Crystal & System & Functional & Remark & Standard deviation of the whole ESR pattern from In, Ga and H hyperfine splittings [mT] & Standard deviation of the whole ESR pattern from In, Ga and H hyperfine splittings (without the nucleus that adds most) [mT] & Participation ratio of the spin (as a share of a cell of about 170 atoms) \\
\hline
low-density a-InGaZnO$_4$ model with ρ = 4.75 g·cm⁻³ & O vacancy (charge +1; the missing O was bonded to 2 In and 1 Ga; nearest metals Ga at 1.9 Å, In at 2.0 Å, In at 2.5 Å, Ga at 3.3 Å and In at 3.7 Å) & r2SCAN meta-GGA & not checked against measurements; a learned potential made the glass; this form is never the stable one in HSE06 & 254.2 & 21.1 & 0.052 \\